1. SrOs2O6 (P-31m): optB86b-vdW energy of formation -1.6 eV per atom
2. ordered Si0.5Ge0.125Sn0.375 (Pmm2): hybrid DFT (HSE06) computed band gap 0.4 eV